First-principles data

Within r2SCAN, Mg6SeTe5 (space group R3) (+2% biaxial strain in the (10-10) plane) (remark: without LO-TO splitting) is found to have a maximum zone-center phonon frequency (no LO-TO splitting) of 271 1/cm.

ordered Cs0.5Rb0.5K2TeH (space group I4/mmm) (-1.5% [110] uniaxial strain) was studied in r2SCAN (remark: without LO-TO splitting), where its maximum zone-center phonon frequency (no LO-TO splitting) equals 876 1/cm.

Within PET-OMat-S (machine-learned potential), Ca2AuGa (space group Fm-3m) (remark: without LO-TO splitting) is found to have a maximum zone-center phonon frequency (no LO-TO splitting) of 187 1/cm.

CaCdSi (space group P63/mmc) was studied in HISS (remark: without LO-TO splitting), where its maximum zone-center phonon frequency (no LO-TO splitting) equals 301 1/cm.

WAu3 (space group Pmmm) was studied in PET-OMAD-S (machine-learned potential) (remark: without LO-TO splitting), where its maximum zone-center phonon frequency (no LO-TO splitting) equals 168 1/cm.

L21 Fe2MnGa (space group Fm-3m) was studied in HSE12s (remark: not the ground state; doubtful; without LO-TO splitting), where its maximum zone-center phonon frequency (no LO-TO splitting) equals 201 1/cm.

Within PET-OMat-S (machine-learned potential), In2Au4SbBi (space group Fmmm) (remark: without LO-TO splitting) is found to have a maximum zone-center phonon frequency (no LO-TO splitting) of 126 1/cm.

Within PBEsol, Mg3Y (space group Pm-3m) (remark: without LO-TO splitting) is found to have a maximum zone-center phonon frequency (no LO-TO splitting) of 228 1/cm.